Within DFT (r2SCAN), monoclinic Li2GeAs2 (space group P2_1/c) is found to have an As 4p-band center vs. VBM (occupied states) of -2.24 eV.